Simulation summary

r²SCAN gives Cs7(CN)Br6 (space group P1) a volume of 37.5 Å³/atom.
r²SCAN predicts that Cu3GaO6 (space group R-3m, No. 166) has a volume of 13.0 Å³/atom.
HSE06 predicts that GaAlS3 (space group Pnma, No. 62) has a volume of 21.0 Å³/atom.
r²SCAN+U predicts that Cr(BF4)F (space group C2/c) has a volume of 13.7 Å³/atom.